Computed values

Within rev-vdW-DF2, CH₃CH₂CH₂CH₂/Rh(111) is found to have a shortest bond from adsorbate C to surface Rh of 2.10 Å and a C-C bond length within the adsorbate of 1.52 Å.